Within DFT (r2SCAN), Ti2PdAl8 (P4/mmm) is found to have a total magnetic moment per atom of 0.00 μB per atom.